With DFT (PBEsol), we obtain for Si4SnGe3 in P21/m a formation energy referenced to the R3̄m phases of SiSn and SiGe of 17.39 meV/atom.